r2SCAN+rVV10 on rev-vdW-DF2 geometries predicts that an ordered monolayer of the amine C10H6F17N (R-NH2 → RNH2*, R = 1H,1H,2H,2H-perfluorodecyl) on bare AlN(10-10) surface (3.24 molecules/nm², 1 per cell) (remark: this kind of calculation missed its lab check; such changes were mostly too negative; protons moved, so the layer isn't quite the equation's product) has a vacuum level shift ΔE_vac on coating, excluding band bending of 0.26 eV.

BEEF-vdW on rev-vdW-DF2 geometries predicts that an ordered monolayer of the phosphonic acid C6H6F9O3P (R-PO(OH)2 → RPO3H* + ½ H2, R = 1H,1H,2H,2H-perfluorohexyl) on (111) face of bare iridium (2.62 molecules/nm², 1 per cell) (remark: this kind of calculation missed its lab check; such changes were mostly too negative) has a coating-induced work function change of 0.20 eV.

BEEF-vdW on rev-vdW-DF2 geometries predicts that an ordered monolayer of the alcohol C18H38O (R-OH → RO* + H*, R = octadecyl, H* on a surface anion) on bare MgO(100) surface (4.55 molecules/nm², 2 per cell) (remark: this kind of calculation missed its lab check; such changes were mostly too negative; protons moved, so the layer isn't quite the equation's product) has a vacuum level shift ΔE_vac on coating, excluding band bending of 0.08 eV.

optB88-vdW on rev-vdW-DF2 geometries gives an ordered monolayer of the carboxylic acid C19H38O2 (R-COOH → RCOO* + ½ H2, R = octadecyl) on bare CoSi2(111), ending in a Si-Co-Si trilayer (4.1 molecules per nm², 2 per cell) (remark: this kind of calculation missed its lab check; such changes were mostly too negative; noisy by about 0.05 eV) a coating-induced work function change of -2.46 eV.

optB88-vdW on rev-vdW-DF2 geometries predicts that an ordered monolayer of the phosphonic acid C4H11O3P (R-PO(OH)2 → RPO3H* + ½ H2, R = butyl) on (111) face of bare platinum (3.75 molecules/nm², 1 per cell) (remark: this kind of calculation missed its lab check; such changes were mostly too negative; noisy by about 0.05 eV) has a coating-induced work function change of -1.76 eV.

r2SCAN+rVV10 on rev-vdW-DF2 geometries predicts that an ordered monolayer of the carboxylic acid C12H24O3 (R-COOH → RCOO* + H*, R = 11-hydroxyundecyl, H* on a surface anion) on bare w-ZnO(10-10) (2.98 molecules/nm², 1 per cell) (remark: this kind of calculation missed its lab check; such changes were mostly too negative) has a vacuum level shift ΔE_vac on coating, excluding band bending of -0.65 eV.

rev-vdW-DF2 predicts that an ordered monolayer of the alcohol C18H38O (R-OH → RO* + ½ H2, R = octadecyl) on (111) face of bare aluminum (4.15 molecules/nm², 2 per cell) (remark: this kind of calculation missed its lab check; such changes were mostly too negative; a thicker slab binds a little more weakly) has a coating-induced work function change of -0.82 eV.

rev-vdW-DF2 gives an ordered monolayer of the carboxylic acid C12H24O3 (R-COOH → RCOO* + H*, R = 11-hydroxyundecyl, H* on a surface anion) on bare rutile SnO2(110) (2.33 molecules per nm², 1 per cell) (remark: this kind of calculation missed its lab check; sensitive to the slab's thickness; such changes were mostly too negative) a vacuum level shift ΔE_vac on coating, excluding band bending of -1.79 eV.

BEEF-vdW on rev-vdW-DF2 geometries predicts that an ordered monolayer of the silanetriol C12H28O3Si (O-H* + R-Si(OH)3 → O-Si(OH)2R* + H2O, R = dodecyl) on hydroxylated m-HfO₂(-111) (terminal OH: 2.3 per nm², bridging OH: 2.3 per nm²) (4.58 molecules/nm², 2 per cell) (remark: this kind of calculation missed its lab check; such changes were mostly too negative; the silanes aren't cross-linked) has a vacuum level shift ΔE_vac on coating, excluding band bending of -0.03 eV.

optB88-vdW on rev-vdW-DF2 geometries predicts that an ordered monolayer of the thiol C6HF5S (R-SH → RS* + H*, R = pentafluorophenyl, H* on a surface anion) on adsorbate-free monoclinic WO₃(001) surface (3.69 molecules/nm², 2 per cell) (remark: this kind of calculation missed its lab check; such changes were mostly too negative; protons moved, so the layer isn't quite the equation's product) has a vacuum level shift ΔE_vac on coating, excluding band bending of -0.19 eV.

BEEF-vdW on rev-vdW-DF2 geometries predicts that an ordered monolayer of the phosphonic acid C7H9O3P (R-PO(OH)2 → RPO3H* + ½ H2, R = benzyl) on (111) face of bare gold (3.43 molecules/nm², 1 per cell) (remark: this kind of calculation missed its lab check; such changes were mostly too negative; without the herringbone reconstruction) has a coating-induced work function change of -0.58 eV.

rev-vdW-DF2 predicts that an ordered monolayer of the carboxylic acid C7HF5O2 (R-COOH → RCOO* + ½ H2, R = pentafluorophenyl) on (0001) face of bare ruthenium (3.17 molecules/nm², 2 per cell) (remark: this kind of calculation missed its lab check; such changes were mostly too negative) has a coating-induced work function change of -0.06 eV.

optB88-vdW on rev-vdW-DF2 geometries gives an ordered monolayer of the alkene C10H20 (C-H* + R-CH=CH2 → C-CH2CH2R*, R = octyl) on fully H-terminated diamond (111), i.e. one H atop each top-layer C (4.56 molecules/nm², 1 per cell) (remark: this kind of calculation missed its lab check; such changes were mostly too negative) a vacuum level shift ΔE_vac on coating, excluding band bending of -0.42 eV.

r2SCAN+rVV10 on rev-vdW-DF2 geometries gives an ordered monolayer of the sulfonic acid C8H18O3S (R-SO3H → RSO3* + ½ H2, R = octyl) on (111) face of bare nickel (4.81 molecules/nm², 1 per cell) (remark: this kind of calculation missed its lab check; such changes were mostly too negative) a coating-induced work function change of -0.51 eV.

optB88-vdW on rev-vdW-DF2 geometries gives an ordered monolayer of the sulfonic acid C6H6O3S (R-SO3H → RSO3* + ½ H2, R = phenyl) on bare NiAl(110) (4.33 molecules per nm², 2 per cell) (remark: this kind of calculation missed its lab check; such changes were mostly too negative; noisy by about 0.05 eV) a coating-induced work function change of -2.67 eV.

BEEF-vdW on rev-vdW-DF2 geometries gives an ordered monolayer of the thiol C12H10S (R-SH → RS* + ½ H2, R = biphenyl-4-yl) on (110) face of bare tantalum (3.72 molecules/nm², 2 per cell) (remark: this kind of calculation missed its lab check; such changes were mostly too negative; a packing with broken molecules is lower, so the layer may not last) a coating-induced work function change of -1.61 eV.

optB88-vdW on rev-vdW-DF2 geometries predicts that an ordered monolayer of the phosphonic acid C6H6F9O3P (R-PO(OH)2 → RPO3H* + ½ H2, R = 1H,1H,2H,2H-perfluorohexyl) on (0001) face of bare cobalt (2.72 molecules/nm², 1 per cell) (remark: this kind of calculation missed its lab check; such changes were mostly too negative; noisy by about 0.05 eV) has a coating-induced work function change of -1.08 eV.

BEEF-vdW on rev-vdW-DF2 geometries predicts that an ordered monolayer of the alcohol C18H38O (R-OH → RO* + H*, R = octadecyl, H* on a surface anion) on clean β-Ga₂O₃(010) (1.46 molecules/nm², 1 per cell) (remark: this kind of calculation missed its lab check; such changes were mostly too negative; includes a rearrangement of the surface) has a vacuum level shift ΔE_vac on coating, excluding band bending of -0.11 eV.